compound	system	method	remark	result
a-SiO2 with a surface OH coverage of 4.1 per nm²	reaction [C5H13O2Si]* + Ru(tmm)(CO)3 → [C5H13O2Si]Ru(tmm)(CO)2* + CO (Ru(tmm)(CO)3 = tricarbonyl(trimethylenemethane)ruthenium) at a full inhibitor layer of trimethoxy(propyl)silane (bound by Si(nPr)(OMe)3 + H* → SiC5H13O2* + CH4O; 2.8 per nm²), 1.45 nm² slab cell, gas phase at 10 Pa	transition-state theory on optB88-vdW//r2SCAN+rVV10	not checked against measurements; an unconfirmed saddle; one patch of a glass that a learned potential made; the slab has a lower form; with estimated vibrations	Arrhenius activation energy of the surface reaction starting from the adsorbed state at 250 °C 1.59 eV; decadic logarithm of the rate coefficient in s⁻¹ for reaction out of the adsorbed state at 250 °C -3.4; log10 of the back-reaction rate constant in s⁻¹ at 250 °C 9.6; log10 of the probability of reaction per gas-surface collision at 250 °C -16.1
a-HfO2 with a surface OH coverage of 6.7 per nm²	reaction O-H* + Hf(NMe2)4 → O-Hf(NMe2)3* + HNMe2 (Hf(NMe2)4 = tetrakis(dimethylamido)hafnium) at a full inhibitor layer of (diethylamino)trimethylsilane (bound by SiMe3(NEt2) + H* → SiC3H9* + C4H11N; 2.5 per nm²), less one molecule per cell,, 1.19 nm² slab cell, gas phase at 10 Pa	transition-state theory on r2SCAN+rVV10	not checked against measurements; from a constrained structure, not a true saddle; one patch of a glass that a learned potential made; the top may be a constrained point on the way into the layer; with estimated vibrations	Arrhenius activation energy of the surface reaction starting from the adsorbed state at 250 °C 0.21 eV; log10 of the frequency factor for reaction of the adsorbed molecule in s⁻¹ at 250 °C 12.1; decadic logarithm of the rate coefficient in s⁻¹ for reaction out of the adsorbed state at 250 °C 10.0; log10 of the back-reaction rate constant in s⁻¹ at 250 °C 11.3; log10 of the probability of reaction per gas-surface collision at 250 °C -0.4
Si(100)-(2×1), with one H on each dimer atom	reaction Si-H* + AcOH → Si-OAc* + H2 (AcOH = acetic acid), 1.18 nm² cell, gas at 10 Pa	transition-state theory on r2SCAN+rVV10	this method missed its lab check on sticking probabilities	Arrhenius activation energy of the surface reaction starting from the adsorbed state at 250 °C 0.98 eV; log10 of the frequency factor for reaction of the adsorbed molecule in s⁻¹ at 250 °C 11.8; decadic logarithm of the rate coefficient in s⁻¹ for reaction out of the adsorbed state at 250 °C 2.4; log10 of the back-reaction rate constant in s⁻¹ at 250 °C -4.5; log10 of the probability of reaction per gas-surface collision at 250 °C -11.0
bare Mo(110)	reaction tBuCOOH → C5H9O* + O* + H* (in which further bonds part too; tBuCOOH = pivalic acid), 1.12 nm² cell, gas at 10 Pa	transition-state theory on optB88-vdW//r2SCAN+rVV10	r2SCAN+rVV10 missed its lab check on sticking probabilities	Arrhenius activation energy of the surface reaction starting from the adsorbed state at 250 °C 0.34 eV; decadic logarithm of the rate coefficient in s⁻¹ for reaction out of the adsorbed state at 250 °C 9.8; log10 of the probability of reaction per gas-surface collision at 250 °C 0.0
clean W(110)	reaction Hf(NMe2)4 → C8H23HfN4* + H* (by C-H scission; Hf(NMe2)4 = tetrakis(dimethylamido)hafnium) at a full inhibitor layer of (dimethylamino)trimethylsilane (bound by SiMe3(NMe2) → SiC5H14N* + ½ H2; 2.0 per nm²), less one molecule per cell,, 1.48 nm² slab cell, gas phase at 10 Pa	transition-state theory on optB88-vdW//r2SCAN+rVV10	not checked against measurements; an unconfirmed saddle; with estimated vibrations	Arrhenius activation energy of the surface reaction starting from the adsorbed state at 250 °C 0.33 eV; decadic logarithm of the rate coefficient in s⁻¹ for reaction out of the adsorbed state at 250 °C 9.9; log10 of the back-reaction rate constant in s⁻¹ at 250 °C 6.0; log10 of the probability of reaction per gas-surface collision at 250 °C 0.0
amorphous Si3N4 with 4.3 NH2 and 4.3 NH per nm²	reaction NH2* + Hacac → acac* + NH3 (Hacac = acetylacetone (enol)), 1.16 nm² cell, gas at 10 Pa	transition-state theory on ωB97M-V//r2SCAN+rVV10	r2SCAN+rVV10 missed its lab check on sticking probabilities; a higher saddle may lie on the way; an upper limit; its edge-sharing tetrahedra may be unusually reactive; one patch of a glass that a learned potential made; the slab has a lower form	Arrhenius activation energy of the surface reaction starting from the adsorbed state at 250 °C 0.88 eV; decadic logarithm of the rate coefficient in s⁻¹ for reaction out of the adsorbed state at 250 °C 3.1; log10 of the probability of reaction per gas-surface collision at 250 °C -8.0
bare CoSi2(111), ending in a Si-Co-Si trilayer	reaction BuSH → SBu* + H* (by S-H scission; BuSH = butanethiol), 1.10 nm² cell, gas at 10 Pa	transition-state theory on optB88-vdW//r2SCAN+rVV10	r2SCAN+rVV10 missed its lab check on sticking probabilities	Arrhenius activation energy of the surface reaction starting from the adsorbed state at 250 °C 0.37 eV; decadic logarithm of the rate coefficient in s⁻¹ for reaction out of the adsorbed state at 250 °C 9.8; log10 of the back-reaction rate constant in s⁻¹ at 250 °C 1.1; log10 of the probability of reaction per gas-surface collision at 250 °C 0.0
a-Al2O3 with a surface OH coverage of 7.2 per nm²	reaction O-H* + MoCl5 → O-MoCl4* + HCl at a full inhibitor layer of acetic acid (bound by AcOH + OH* → C2H3O2* + H2O; 5.4 per nm²), less one molecule per cell,, 1.11 nm² slab cell, gas phase at 10 Pa	transition-state theory on optB88-vdW//r2SCAN+rVV10	not checked against measurements; a surface atom is drawn up, over an unknown barrier; from a constrained structure, not a true saddle; one patch of a glass that a learned potential made; the reference layer relaxed to a lower form; the slab has a lower form; the top may be a constrained point on the way into the layer; with estimated vibrations	Arrhenius activation energy of the surface reaction starting from the adsorbed state at 400 °C 2.51 eV; decadic logarithm of the rate coefficient in s⁻¹ for reaction out of the adsorbed state at 400 °C -5.6; log10 of the back-reaction rate constant in s⁻¹ at 400 °C -0.4; log10 of the probability of reaction per gas-surface collision at 400 °C -15.9
clean TiN(100)	reaction MoOF4 → MoOF3* + F* at a full inhibitor layer of butanethiol (bound by BuSH → C4H9S* + ½ H2; 5.6 per nm²), 1.78 nm² slab cell, gas phase at 10 Pa	transition-state theory on optB88-vdW//r2SCAN+rVV10	not checked against measurements; from a constrained structure, not a true saddle; its electronic state is in doubt; other bonds change too; the adsorbed precursor is ionized, so this holds only at about one per cell; the inhibitors move aside, over an unknown barrier; the reference layer relaxed to a lower form; the top may be a constrained point on the way into the layer; with estimated vibrations	Arrhenius activation energy of the surface reaction starting from the adsorbed state at 400 °C 1.39 eV; decadic logarithm of the rate coefficient in s⁻¹ for reaction out of the adsorbed state at 400 °C 1.8
4H-SiC(0001), with one OH on each top Si atom	reaction O-H* + SiMe3(NMe2) → O-SiMe3* + HNMe2 (SiMe3(NMe2) = (dimethylamino)trimethylsilane), 0.98 nm² cell, gas at 10 Pa	transition-state theory on rev-vdW-DF2//r2SCAN+rVV10	this method missed its lab check on sticking probabilities; a higher saddle may lie on the way; on the hexagonally stacked one of this polytype's two terraces	Arrhenius activation energy of the surface reaction starting from the adsorbed state at 250 °C 1.72 eV; decadic logarithm of the rate coefficient in s⁻¹ for reaction out of the adsorbed state at 250 °C -7.9; log10 of the back-reaction rate constant in s⁻¹ at 250 °C -7.6; log10 of the probability of reaction per gas-surface collision at 250 °C -21.5
a-WO3 with 4.1 OH/nm² (W native oxide model)	reaction O-H* + Ru(cymene)(chd) → O-Ru(chd)(cymene·H)* (Ru(cymene)(chd) = (1,3-cyclohexadiene)(p-cymene)ruthenium), 1.46 nm² slab cell, gas phase at 10 Pa	transition-state theory on optB88-vdW//r2SCAN+rVV10	r2SCAN+rVV10 missed its lab check on sticking probabilities; a lower path may exist; an electron probably moves on adsorption; one patch of a glass that a learned potential made; the adsorbed molecule is an ion	Arrhenius activation energy of the surface reaction starting from the adsorbed state at 250 °C 1.73 eV; decadic logarithm of the rate coefficient in s⁻¹ for reaction out of the adsorbed state at 250 °C -3.1; log10 of forward reaction events per site per second at 250 °C, disregarding the reverse reaction -4.7
bare Ru(0001)	reaction Ru(EtCp)2 → C14H17Ru* + H* (by C-H scission; Ru(EtCp)2 = bis(ethylcyclopentadienyl)ruthenium), 1.01 nm² cell, gas at 10 Pa	transition-state theory on optB88-vdW//r2SCAN+rVV10	r2SCAN+rVV10 missed its lab check on sticking probabilities; a higher saddle may lie on the way; crowded by its periodic images; the adsorbed molecule has a nearly broken bond	Arrhenius activation energy of the surface reaction starting from the adsorbed state at 250 °C 0.33 eV; decadic logarithm of the rate coefficient in s⁻¹ for reaction out of the adsorbed state at 250 °C 9.8
a-TiO2 with a surface OH coverage of 4.1 per nm²	reaction O-H* + Ru(EtCp)2 → O-Ru(EtCp)* + EtCpH (Ru(EtCp)2 = bis(ethylcyclopentadienyl)ruthenium) at a full inhibitor layer of pyridine (bound by pyridine + H* → C5H6N*; 1.4 per nm²), 1.46 nm² slab cell, gas phase at 10 Pa	transition-state theory on optB88-vdW//r2SCAN+rVV10	not checked against measurements; one patch of a glass that a learned potential made; the reference layer relaxed to a lower form; with estimated vibrations	Arrhenius activation energy of the surface reaction starting from the adsorbed state at 250 °C 2.15 eV; decadic logarithm of the rate coefficient in s⁻¹ for reaction out of the adsorbed state at 250 °C -8.0; log10 of the back-reaction rate constant in s⁻¹ at 250 °C 6.0; Arrhenius desorption energy E_des of the gaseous product, T = 250 °C 0.96 eV; 250 °C desorption rate constant of the gaseous product, as log10(k/s⁻¹) 9.0; log10 of the probability of reaction per gas-surface collision at 250 °C -15.9
a-InGaZnO4 with a surface OH coverage of 6.9 per nm²	reaction O-H* + Hf(NMe2)4 → O-Hf(NMe2)3* + HNMe2 (Hf(NMe2)4 = tetrakis(dimethylamido)hafnium) at a full inhibitor layer of (dimethylamino)trimethylsilane (bound by SiMe3(NMe2) + H* → SiC3H9* + C2H7N; 3.4 per nm²), 1.16 nm² slab cell, gas phase at 10 Pa	transition-state theory on HSE06-D3(BJ)//r2SCAN+rVV10	not checked against measurements; a surface atom is drawn up, over an unknown barrier; an unconfirmed saddle; one patch of a glass that a learned potential made; the slab has a lower form; with estimated vibrations	Arrhenius activation energy of the surface reaction starting from the adsorbed state at 250 °C 2.63 eV; decadic logarithm of the rate coefficient in s⁻¹ for reaction out of the adsorbed state at 250 °C -15.7; log10 of the back-reaction rate constant in s⁻¹ at 250 °C 3.8; log10 of the probability of reaction per gas-surface collision at 250 °C -29.4
clean Pt(111)	reaction HfI4 → HfI3* + I*, 1.07 nm² slab cell, gas phase at 10 Pa	transition-state theory on optB88-vdW//r2SCAN+rVV10	r2SCAN+rVV10 missed its lab check on sticking probabilities; its electronic state is in doubt	Arrhenius activation energy of the surface reaction starting from the adsorbed state at 250 °C 0.07 eV; decadic logarithm of the rate coefficient in s⁻¹ for reaction out of the adsorbed state at 250 °C 11.4; log10 of the back-reaction rate constant in s⁻¹ at 250 °C 9.2; log10 of forward reaction events per site per second at 250 °C, disregarding the reverse reaction 3.9
Cu2O(100) with 5.6 bridging OH per nm² (a model of copper's native oxide)	reaction O-H* + MoOF4 → O-MoOF3* + HF, 1.43 nm² cell, gas at 10 Pa	transition-state theory on HSE06-D3(BJ)//r2SCAN+rVV10	r2SCAN+rVV10 missed its lab check on sticking probabilities; a lower path may exist; an electron probably moves on adsorption; its electronic state is in doubt	Arrhenius activation energy of the surface reaction starting from the adsorbed state at 250 °C 0.60 eV; decadic logarithm of the rate coefficient in s⁻¹ for reaction out of the adsorbed state at 250 °C 7.3
bare Cu(111)	reaction C3H7Cl2Si* + H2O → C3H8Cl2Si + OH* at a full inhibitor layer of trichloro(propyl)silane (bound by Si(nPr)Cl3 → SiC3H7Cl2* + Cl*; 2.0 per nm²), 1.48 nm² cell, gas at 10 Pa	transition-state theory on r2SCAN+rVV10	this method missed its lab check on layers' densities and losses; includes a rearrangement of the surface	Arrhenius activation energy of the surface reaction starting from the adsorbed state at 250 °C 1.03 eV; log10 of the frequency factor for reaction of the adsorbed molecule in s⁻¹ at 250 °C 12.7; decadic logarithm of the rate coefficient in s⁻¹ for reaction out of the adsorbed state at 250 °C 2.8